First-principles data

1. amorphous InGaZnO4 (cooled at 270 K/ps), Ga atom (bonded to 4 O; 3.66 Å from the defect) at an O vacancy (charge 0; the missing O was bonded to 1 In, 1 Ga and 2 Zn; nearest metals In at 1.6 Å, Zn at 1.8 Å, Ga at 2.3 Å, Zn at 2.8 Å and Ga at 3.4 Å): r2SCAN (remark: such values missed their lab check; a learned potential made the glass) ⁷¹Ga quadrupolar coupling constant C_Q 7.6 MHz, η (EFG) 0.88
2. Cl-terminated m-HfO2(-111) (9.2 Cl nm⁻²), top Hf atom (originally bonded to 4 O and 3 Cl) carrying 2 NH3, 1.31 nm^2 surface supercell: r2SCAN+rVV10 (remark: includes the strain of a crowded layer) atoms-in-molecules (AIM) Bader charge of Hf 2.52 e, Q_Bader(ligands, total) 0.21 e, outward displacement of the Hf atom 3.86 Å, shortest bond distance from the Hf atom to the surface 2.55 Å, Nb(Hf–surface), remaining 3
3. CH3OH dissociation into CH3 and OH on the Si-terminated (011) surface of MnP-type RhSi (lattice axes b < a < c): optB88-vdW//rev-vdW-DF2 (remark: not checked against measurements) reaction energy for separately adsorbed reactants and products -1.76 eV
4. hydroxylated (101) face of α-cristobalite SiO2 with 4.9 OH nm⁻² present as single silanols, band of the O-H stretch of weakly hydrogen-bonded OH bonded to Si (the higher in wavenumber of 2 such; one mode per cell) at the reacting site before the step Hf-O-H* + HfCl4 → Hf-O-HfCl3* + HCl (earlier: HfCl4 binds at O-H and loses Cl as HCl, then H2O replaces the grafted group's Cl with OH, releasing HCl (three times)), supercell cross-section 1.6 nm²: PBEsol (remark: not checked against measurements; rough, from few k-points) sum of the two in-plane components of the infrared intensity per cell 330 km/mol
5. diamond cubic Si, nearest-neighbor In_Si–Si_i pair, charge 0, spin 1/2, about Cs symmetry, nucleus: Si with 4 Si at 2.35 to 2.37 Å, 2.8 Å from the atom with the most spin: DD-PBE0 on HSE06 geometries (remark: probably depends on the cell's size) atomic spin population (Voronoi partitioning) 0.010 electrons
6. a-Al2O3 with a surface OH coverage of 7.2 per nm², isopropoxodimethylaluminium adsorbed on a full inhibitor layer of aniline (bound by aniline + OH* → C6H6N* + H2O; 4.5 per nm²), simulation cell cross-section 1.11 nm²: rev-vdW-DF2//r2SCAN+rVV10 (remark: not checked against measurements; one patch of a glass that a learned potential made; the slab has a lower form) molecular ΔE_ads (negative for binding) -0.46 eV
7. gas-phase reaction SiEt4 + H2S → SiEt3(SH) + C2H6: PBE0-D3(BJ) (remark: not checked against measurements; the barrier from the reactants' complex may be much higher) enthalpy of activation at 298 K (one step, relative to separated reactants) 190.8 kJ mol⁻¹, Eyring activation entropy of one step at 298 K and 1 bar, with separated reactants as reference -148 J/(mol K)
8. an O vacancy with added H near the interface of Si4O5N2 on Si(001), 0.3 Å into the amorphous Si4O5N2 from interface 1: HSE06 (remark: one site in one model; its depth differs with its charge) total spin magnetic moment (q = -1) 0.00 μB, H–Si bond length, the shortest bond of the H atom, in charge state -1 1.468 Å, IAO charge on the hydrogen atom (q = -1) -0.17 e
9. single Zn atom on freestanding pristine graphene: HSE06+rVV10 on r2SCAN+rVV10 geometries (remark: not checked against measurements) energy barrier for passing through the monolayer from the landing site 11.11 eV
10. gaseous Ru(Me-amd)2, name: bis(N,N'-dimethylacetamidinato)ruthenium: ωB97M-V//ωB97X-D3(BJ) (remark: not checked against measurements; more diffuse functions might bind the anion more) anion VDE 0.16 eV
11. vapor-phase ligand metathesis of GeCl4 with Zn(C2H5)2 giving GeCl3CH2CH3 and Zn(C2H5)Cl: ωB97M-V//ωB97X-D3(BJ) (remark: not checked against measurements) enthalpic barrier at 298 K from infinitely separated reactants along the singlet reaction path 61.8 kJ mol⁻¹
12. initially bare Cu(100), after adsorbing 7.9 H per nm², 1.01 nm² cell: r2SCAN+rVV10 (remark: a rebuilt layer, which a real surface needn't reach) broken back-bond count per simulation cell 8
13. gaseous Re(OH)4⁺, singlet, cation of: tetrahydroxorhenium: r2SCAN-D4//ωB97X-D3(BJ) singlet–triplet splitting ΔEST (triplet minus singlet, no ZPE) 0.33 eV
14. cyclo[C(CH2)CHCHCHCH] adsorbed on Sc/Si-terminated ScSi(010) (axes c < a < b): RPBE//rev-vdW-DF2 (remark: the same calculation in rev-vdW-DF2 missed its lab check) energy of adsorption (negative = exothermic) -2.04 eV, formation energy (reference species: CH4(g), H2(g)) 6.40 eV
15. a-Ga-Zn-O (cation ratio Ga:Zn = 2:1), Ga atom (bonded to 4 O; 2.91 Å from the defect) at an O vacancy holding one H (charge -1; as H on metal; the missing O was bonded to 2 Ga and 2 Zn; nearest metals Ga at 1.1 Å, Ga at 1.7 Å, Zn at 2.5 Å, Ga at 3.2 Å and Zn at 3.4 Å): r2SCAN (remark: not checked against measurements; a learned potential made the glass; metals trap two of the electrons, and in HSE06 such forms are almost never as stable as charge +1; includes a lasting rearrangement of the glass; without the cell's charged background, about 0.2 eV higher per unit of positive charge; with the core hole its sign may differ) initial-state Ga 1s core-level shift (CLS) from the mean Ga binding energy in the defect-free film 0.14 eV, initial-state gallium 1s core-electron binding energy minus that of the same atom without the defect -0.11 eV
16. AlCpI2 adsorbed on Al-terminated Al3Ta(110): r2SCAN+rVV10//rev-vdW-DF2 (remark: the same calculation in rev-vdW-DF2 missed its lab check) energy of adsorption (negative = exothermic) -2.58 eV, formation energy w.r.t. Al(s) + CH4(g) + HI(g) + H2(g) 1.86 eV